Computed values

With r2SCAN+rVV10, we obtain for PdCrTe<sub>4</sub> (space group P2/m, monoclinic) a vertical distance between the top and bottom atoms of a layer of 3.24 Å, a layer-to-layer distance in the crystal of 5.56 Å and a shortest interlayer contact distance d<sub>min</sub> of 3.43 Å. With r2SCAN meta-GGA, we obtain for Sr<sub>2</sub>MgRhO<sub>6</sub> (101) (space group I4/m, tetragonal) (top layer half a plane of Mg, then O) a calculated band gap energy at the crystal face of 0.29 eV.